Within DFT-PBEsol, Al5PAs4 (Cm, no. 8) (at the lattice parameters of Ga5PAs4) is found to have a harmonic mean of the directional hole effective masses of 0.261 m_e.

Cd2SSe (Cm, no. 8) (strained +1.5% in shear between [100] and [010]) was studied in DFT (LDA), where its harmonic mean of the directional hole effective masses equals 0.200 m_e, its total energy per atom referenced to zero strain equals 0.276 meV atom⁻¹ and its shearing stress (τ) equals 0.227 GPa.

Al6Sb5As (Pm, no. 6) (ε = +3% along [100], all other strain components zero) was studied in DFT-PBEsol, where its harmonic mean of the directional hole effective masses equals 0.157 m_e, its total energy per atom referenced to zero strain equals 7.814 meV atom⁻¹ and its uniaxial stress (+ tensile, − compressive) equals 2.906 GPa.

In3BN4 (P3m1, no. 156) was studied in SCAN, where its harmonic mean of the directional hole effective masses equals 0.167 m_e.

Within DFT-PBE, Hf3Zr2S10 (C2/m, no. 12) is found to have a harmonic mean of the directional hole effective masses of 0.672 m_e.

Within GLLB-SC, CdInGaSe4 (I-4, no. 82) ((110) biaxial strain, ε = -1.5%) is found to have a harmonic mean of the directional hole effective masses of 0.356 m_e.

Sn3S5Se (P3m1) (at 1 GPa) was studied in r2SCAN+rVV10, where its harmonic mean of the directional hole effective masses equals 0.571 m_e.

Li2TaNbO6 (C2, no. 5) (-1% uniaxial deformation along [001]) was studied in DFT-PBE (remark: doubtful), where its harmonic mean of the directional hole effective masses equals 1.425 m_e.

Within DFT-r2SCAN, hexagonal La2O3 (P-3m1) (remark: doubtful) is found to have a harmonic mean of the directional hole effective masses of 1.554 m_e.

CdSO4 (Cmcm) (on the lattice of MgSO4) was studied in DFT-PBEsol, where its harmonic mean of the directional hole effective masses equals 1.264 m_e.

Within DFT-r2SCAN, CdMnSe2 (Pm, no. 6) ((100) biaxial strain, ε = +3%) is found to have a harmonic mean of the directional hole effective masses of 0.446 m_e, a largest single-site spin moment (m_max) of 4.409 μ_B, a total energy per atom referenced to zero strain of 12.51 meV atom⁻¹ and a mean in-plane stress σ_∥ (positive = tensile) of 2.440 GPa.

Within DFT-PBEsol, Mg4Zn4S5Se3 (R3m, no. 160) ((0001) biaxial strain, ε = -1%) is found to have a harmonic mean of the directional hole effective masses of 0.423 m_e, a total energy per atom referenced to zero strain of 1.663 meV atom⁻¹ and a mean in-plane stress σ_∥ (positive = tensile) of -1.167 GPa.

InGaZnO4 (R3m) (+2% uniaxial strain along [11-20], other dimensions held) was studied in DFT-PBEsol (remark: doubtful), where its harmonic mean of the directional hole effective masses equals 0.977 m_e.

NaMnBi (P4/nmm) was studied in DFT (LDA), where its harmonic mean of the directional hole effective masses equals 0.261 m_e and its largest single-site spin moment (m_max) equals 3.712 μ_B. Measurements on it find an ordered moment of 4.58 μB (PbFCl type, for Mn, extrapolated to 0 K).

A sheet of PdSeO3 (palladium(II) selenite) was studied in DFT-PBEsol, where its harmonic mean of the directional hole effective masses equals 2.226 m_e.

In3GaO6 (R3, no. 146) (strained +1.12% in shear between [0001] and [11-20]) was studied in PBE+D3(BJ) (remark: doubtful), where its harmonic mean of the directional hole effective masses equals 1.743 m_e.

ScInAlN3 (C2/m) was studied in DFT-PBE (remark: doubtful), where its harmonic mean of the directional hole effective masses equals 0.540 m_e.

Se (elemental selenium) (P3121, no. 152) (+2% uniaxial deformation along [11-20]) was studied in r2SCAN+D3(BJ) (remark: doubtful), where its harmonic mean of the directional hole effective masses equals 0.392 m_e. In the lab, unstrained Se (trigonal, P3121) shows a hole mass of 1.4 m_e (density-of-states).

Mg2HfZrO6 (P4/mmm, no. 123) was studied in DFT-PBEsol (remark: doubtful), where its harmonic mean of the directional hole effective masses equals 1.615 m_e.

Within TPSS, Ge3Hf3N8 (P-6, no. 174) ((0001) biaxial strain, ε = -2%) is found to have a harmonic mean of the directional hole effective masses of 1.451 m_e.

Al3PAs2 (Imm2, no. 44) was studied in DFT-PBEsol, where its harmonic mean of the directional hole effective masses equals 0.270 m_e, its Hill-averaged shear modulus G_H equals 41.45 GPa, its Young's modulus (Voigt–Reuss–Hill average) equals 105.4 GPa, its Hill-averaged Poisson ratio equals 0.272 and its empirically predicted hardness H_V equals 6.259 GPa.

Within DFT-PBEsol, ZrSnGeSi3N8 (R3m, no. 160) (ε = +2.4% along [0001], all other strain components zero) is found to have a harmonic mean of the directional hole effective masses of 0.341 m_e, a total energy per atom referenced to zero strain of 6.132 meV atom⁻¹ and a uniaxial stress (+ tensile, − compressive) of 7.619 GPa.

K3LiO2 (Pn-3m, no. 224) was studied in r2SCAN+rVV10, where its harmonic mean of the directional hole effective masses equals 4.071 m_e.

Within PBE+D3(BJ), VCl2 (vanadous chloride) (C2/m, no. 12) ((001) biaxial strain, ε = -1%) (remark: doubtful) is found to have a harmonic mean of the directional hole effective masses of 2.410 m_e.

Within DFT-r2SCAN, 21R-carborundum ((0001) biaxial strain, ε = +2%) is found to have a harmonic mean of the directional hole effective masses of 0.487 m_e. As measured, unstrained SiC (phase not stated) has a hole mass of 1 m_e (mean value).

polar orthorhombic zirconium(IV) oxide (-1.6% uniaxial deformation along [001]) was studied in r2SCAN+rVV10, where its harmonic mean of the directional hole effective masses equals 1.950 m_e, its total energy per atom referenced to zero strain equals 2.997 meV atom⁻¹ and its uniaxial stress (+ tensile, − compressive) equals -4.958 GPa.

Within rSCAN, wurtzite cadmium monosulfide (P63mc, no. 186) is found to have a harmonic mean of the directional hole effective masses of 0.414 m_e. In the lab, it shows a hole mass of 0.81 m_e (300 K).

Within DFT-PBEsol, CdSiN2 (Cm) (on the lattice of MnSiN2) is found to have a harmonic mean of the directional hole effective masses of 0.210 m_e.

Within DFT-PBEsol, Sr2ZrTiO6 (I4/m, no. 87) (+3% biaxial strain parallel to (110), zero out-of-plane strain) (remark: doubtful) is found to have a harmonic mean of the directional hole effective masses of 1.895 m_e.

Within DFT (LDA), TiHfO4 (Cmmm, no. 65) (+1.6% biaxial strain parallel to (001), zero out-of-plane strain) is found to have a harmonic mean of the directional hole effective masses of 2.235 m_e, a total energy per atom referenced to zero strain of 8.308 meV atom⁻¹ and a mean in-plane stress σ_∥ (positive = tensile) of 7.702 GPa.

Within DFT-PBEsol, Pb3HfTi2O9 (Cmm2) is found to have a harmonic mean of the directional hole effective masses of 0.500 m_e.

Ba2ZnBiSb (Ima2, no. 46) ((100) biaxial strain, ε = +2.4%) was studied in DFT (LDA), where its harmonic mean of the directional hole effective masses equals 0.189 m_e, its total energy per atom referenced to zero strain equals 10.72 meV atom⁻¹ and its mean in-plane stress σ_∥ (positive = tensile) equals 1.973 GPa.